DFT results

crystal, space group, system, method, result
Al2NiCo, #123, -, PET-OMat-S (machine-learned potential), enthalpy of formation -0.62 eV atom⁻¹
HfTi3Se8, P-43m, -, r2SCAN, electron band mass 0.26 m_0
Pd3CoFe3, #8, -, PET-OMat-S (machine-learned potential), enthalpy of formation 0.00 eV atom⁻¹
ZrSSe, -, sheet, PBEsol, ionization potential 5.84 eV
PbK4I6, #55, -, PBE, volume per atom 44.1 Å³ per atom
Mo3Si5C8, #156, -, LDA, volume per atom 11.0 Å³ per atom
PdO (palladium oxide), #186, -, MACE-MPA-0 (machine-learned potential), structural energy difference relative to the P42/mmc form 441.5 meV/atom
HgGeAsBi, R3m, -, PBE, mass density 7.294 g/cc; mean NN distance 2.673 angstrom; lattice parameter along the a axis 4.343 angstrom; average distance from the As site to its 4 nearest neighbors 2.624 angstrom
PbSi4C7, #174, at 2 GPa, GFN1-xTB (tight binding), volume per atom 13.6 Å³ per atom
Mn3Li5P4O16, #6, -, PBE+U, volume per atom 10.8 Å³ per atom
Ni2Mg2OF6, #227, -, PBE+U, magnetization M 0.00 μ_B/atom
InTlSSe, #123, +2.4% biaxial strain in the (100) plane, PBE, volume per atom 26.1 Å³ per atom